{"compound": "monoclinic Zr5Ge3O16", "space_group": "C2, monoclinic", "method": "HSE06", "calculated minimum vertical gap between the valence and conduction bands [eV]": 5.73}
{"compound": "KNbTe2", "space_group": "P63/mmc", "method": "HSE06", "calculated minimum vertical gap between the valence and conduction bands [eV]": 0.97, "calculated band gap with SOC [eV]": 0.83}
{"compound": "orthorhombic potassium triniobate", "space_group": "Pmmn, orthorhombic", "method": "HSE06", "calculated minimum vertical gap between the valence and conduction bands [eV]": 4.42, "volumetric mass density [g/cc]": 3.96}
{"compound": "orthorhombic SbO5As", "space_group": "P212121, orthorhombic", "method": "HSE06", "calculated minimum vertical gap between the valence and conduction bands [eV]": 4.11, "calculated band gap with SOC [eV]": 4.09}
{"compound": "trigonal barium aluminum niobate", "space_group": "P-3m1, trigonal", "method": "HSE06", "calculated minimum vertical gap between the valence and conduction bands [eV]": 4.28, "calculated band gap with SOC [eV]": 4.27}
{"compound": "rhombohedral AlLaSi2S6", "space_group": "R3, rhombohedral", "method": "r2SCAN", "calculated minimum vertical gap between the valence and conduction bands [eV]": 1.98}
{"compound": "rhombohedral Mo3Nb4Cu4Se14", "space_group": "R-3, rhombohedral", "method": "HSE06", "calculated minimum vertical gap between the valence and conduction bands [eV]": 0.89}
{"compound": "hexagonal Hf4Au3Na5O12", "space_group": "P-62m, hexagonal", "method": "HSE06", "calculated minimum vertical gap between the valence and conduction bands [eV]": 3.20, "calculated band gap with SOC [eV]": 3.05}